DFT results

Formula, Case, Method, Remark, Energy change on moving the solute from a substitutional site in bulk Mo to its most stable site on either fracture surface [eV]
Y at the Σ3 (111)[1-10] symmetric tilt grain boundary of bcc Mo, 1 solute atom per 0.69 nm², r2SCAN, not checked against measurements, -3.46